First-principles data

(010)-oriented monoclinic HfO<sub>2</sub> between two (001)-oriented TiN electrodes, F on O's site (4.4 Å into the monoclinic HfO2(010) from the electrode's outer plane; nearest its centre are F at 0.0 Å, Hf at 2.2 Å and Hf at 2.2 Å) in a stack by PBEsol on r2SCAN geometries (remark: atoms' shifts narrowly missed their lab check; one small model of the interface; the stack has a lower, rebuilt form; includes a wider rearrangement of the stack) → defect-induced initial-state Hf 4f CLS of a single atom at 2.9 Å from the centre of the defect -0.10 eV, initial-state ΔBE(O 1s) due to the defect (single atom, lower ΔBE of 2 site types 3.0 Å from defect center) -0.01 eV, defect-induced O 1s core-level binding energy shift (initial-state approximation, single atom at 3.0 Å from the defect centre, higher-valued of 2 groups there) 0.77 eV, defect-induced initial-state O 1s CLS of a single atom at 3.1 Å from the centre of the defect 0.00 eV, defect-induced initial-state O 1s CLS of a single atom at 3.5 Å from the centre of the defect -0.15 eV, defect-induced initial-state Hf 4f CLS of a single atom at 3.5 Å from the centre of the defect 0.02 eV
vacancy-compensated Cr-doped HfO<sub>2</sub> (monoclinic, P21/c) with 12.5% Cr on cation sites and 3.12% vacancies on O sites, relaxed lattice parameters and positions (zero stress), one Hf<sub>28</sub>Cr<sub>4</sub>O<sub>62</sub> SQS, no configurational averaging by HSE (remark: not checked against measurements) → average high-frequency dielectric constant ε<sub>∞</sub> 4.28
clean (0001) surface of ruthenium, reaction [C5H6O2]H* + Ru(EtCp)(dmpd) → [C5H6O2]Ru(EtCp)* + Hdmpd (Ru(EtCp)(dmpd) = (2,4-dimethylpentadienyl)(ethylcyclopentadienyl)ruthenium) at a full inhibitor layer of acetylacetone (enol) (bound by Hacac → C5H7O2* + ½ H2; 2.5 per nm²), less one molecule per cell,, 1.57 nm² supercell by r2SCAN+rVV10 → interatomic distance between the reacting hydrogen and carbon atoms at the transition state 1.48 Å, interatomic distance between the reacting ruthenium and oxygen atoms at the transition state 2.36 Å, interatomic distance between the reacting oxygen and hydrogen atoms at the transition state 1.17 Å, reacting Ru-C distance at the transition state, shortest of 5 2.14 Å, reacting Ru-C distance at the transition state, longest of 5 3.57 Å
quartz (silica) in No. 154, Br<sub>O</sub>, net magnetization 1 μB (q = 0), 0 μB (q = -1) by HSE → configuration coordinate displacement ΔQ for the 0/-1 transition 6.98 amu^½ Å, largest atomic displacement between the 0 and -1 charge states 0.53 Å
ionizing collision of an electron with a free NbF<sub>2</sub>Cl<sub>3</sub> molecule producing NbFCl<sub>3</sub> + F⁺ + 2e by r2SCAN-D4//ωB97X-D3(BJ) (remark: not checked against measurements) → thermochemical threshold at 0 K 22.52 eV
amorphous Si3N4 with 4.3 NH2 and 4.3 NH per nm², full inhibitor layer of benzenethiol (bound by PhSH + NH2* → C6H5S* + NH3), 1.16 nm² cell, 3.4 molecules per nm² by ωB97M-V//r2SCAN+rVV10 (remark: r2SCAN+rVV10 missed its lab check on layers' densities and losses; one patch of a glass that a learned potential made; the slab has a lower form; this layer may not form) → average reaction energy per molecule -0.33 eV, re-adsorption reaction energy of the least strongly bound molecule -0.10 eV
near-interface Si dangling bond (back bonds: 2 Si, 1 O) in Al<sub>2</sub>O<sub>3</sub> on Si(001), 0.6 Å into the Si from interface 1, the upper (001) face of Si against Al2O3, total charge 0, reaction: Si-H + H2O → Si-OH + H2 by r2SCAN + transition-state theory with a kT/h prefactor (remark: one path at one site in one model; not checked against measurements) → log10 k<sub>f</sub> (k<sub>f</sub> in s⁻¹, ZPE-corrected) at 125 °C -2.7, log10 k<sub>f</sub> (k<sub>f</sub> in s⁻¹, ZPE-corrected) at 400 °C 3.9, log10(k<sub>rev</sub>/s⁻¹) with zero-point energy correction at 125 °C -4.2, log10(k<sub>rev</sub>/s⁻¹) with zero-point energy correction at 400 °C 3.0
amorphous form of InGaZnO<sub>4</sub>, Ga atom (bonded to 4 O at 1.82 to 1.88 Å), quenched structure 2, no defects by r2SCAN with semicore states (remark: such values missed their lab check; a learned potential made the glass) → C_Q(⁷¹Ga) 17.6 MHz
silicon-alloyed rutile TiO<sub>2</sub> containing 4 Si in place of Ti per 8 formula units, one quasi-random Cm cell relaxed to zero stress and then held at fixed strain, undistorted rutile axes a ≤ b, single domain at 0 K by r2SCAN+rVV10 with PBEsol's Born charges and ε∞ (remark: this method missed its lab check; the cell is polar, so this may be a frozen ferroelectric's response; undoped rutile TiO2 comes out much too soft) → ε<sub>r</sub> along b between E = −1 and +1 MV/cm 36.0, polarization change ΔP along b under a field of 1 MV/cm applied in the stiffer sense 3.06 μC/cm2, stored energy density at 1 MV/cm along the b axis for the stiffer field polarity 1.52 J/cm³, field-induced polarization at 1 MV/cm along b in the softer sense 3.13 μC/cm2, energy stored per unit volume in a 1 MV/cm field along the softer of the ±b directions 1.57 J/cm³
aluminum antimonide (AlSb), As<sub>Sb</sub>, uncharged by r2SCAN + T-matrix and Boltzmann transport (remark: this method missed its lab check) → κ<sub>L</sub> at 300 K with 1 × 10¹⁷ defects/cm³ 62.7 W/m·K, lattice thermal conductivity κ<sub>L</sub> (300 K, 1e18 defects/cm³) 62.0 W/m·K, phonon thermal conductivity at 300 K and a defect density of 1 × 10¹⁹ cm⁻³ 56.4 W/m·K, phononic thermal conductivity at 300 K with 1 × 10²⁰ defects per cubic centimeter 38.6 W/m·K, κ<sub>lat</sub>(300 K) at a defect concentration of 1×10²¹ cm⁻³ 18.4 W/m·K
bare Cu(111), reaction TaCl5 → TaCl4* + Cl* at a full inhibitor layer of aniline (bound by aniline → C6H6N* + ½ H2; 5.4 per nm²), less one molecule per cell,, 1.48 nm² cell, gas at 10 Pa by transition-state theory on optB88-vdW//r2SCAN+rVV10 (remark: not checked against measurements; from a constrained structure, not a true saddle; the top may be a constrained point on the way into the layer; with estimated vibrations) → log10 of the forward rate constant from the adsorbed state (s⁻¹) at 400 °C -4.9
Mo(110) surface with a 1/2 ML (2×1) oxygen overlayer in threefold sites, Ta atom (bonded to 5 Cl, and to O of the surface) of intact adsorbed TaCl5, adsorbate coverage of 0.89 per nm² by r2SCAN+rVV10 (remark: at best metastable, as a reacted form is lower) → shortest Ta-Cl bond distance 2.25 Å, d<sub>max</sub>(Ta–Cl) 2.67 Å, Ta–O bond length to the surface 1.96 Å, height z (z = 0 at the top heavy atom of the adsorbate-free surface) 2.2 Å
wurtzite cadmium sulfide, Mo<sub>Cd</sub> by r2SCAN+rVV10 with HSE06 band edges (remark: less sure for a partly filled d or f shell) → (2+/+) double donor level above the valence band 1.40 eV, (2+/+) double donor level below the conduction band 0.83 eV
+2 charged peroxide defect (self-trapped holes) in amorphous indium gallium zinc oxide (In:Ga:Zn = 10:1:1), residing within a few Å of an O atom with states at the top of the valence band, original first shell: In at 2.04, 2.06 and 2.11 Å by HSE06 (relaxed in HSE06) (remark: a learned potential made the glass; not checked against measurements, and a related check on crystals missed; one site in one model) → correlation energy U -0.89 eV
monoclinic β-Ga<sub>2</sub>O<sub>3</sub> (C2/m) with 8.33% of the Ga atoms replaced by Ti (3.2×10²¹ cm⁻³), periodic supercell, dopant charge state q = 0, site next to 6 O, undoped r2SCAN cell parameters, SOC not included by LAK on r2SCAN geometries (remark: not checked against measurements) → valence-band shift ΔE<sub>v</sub> relative to the undoped crystal, aligned at the host cores -0.040 eV, VBM spectral weight 98 %, Ti-projected weight of the valence-band edge 0.2 %, E<sub>v</sub>(minority spin) − E<sub>v</sub>(majority spin) -0.002 eV
gas-phase reaction WCl(OH)5 → W(OH)5 + Cl by PBE0-D3(BJ) → BDE at 298 K 280.6 kJ mol⁻¹, entropy change of the reaction at 298 K and 1 bar 138 J/(mol K)